r2SCAN run on Ta2Nb3C2N3 (Amm2, orthorhombic) finished: cell volume per atom = 11.1 A^3/atom
PBE+U run on TlNiZrF7 (Cmcm) finished: cell volume per atom = 15.1 A^3/atom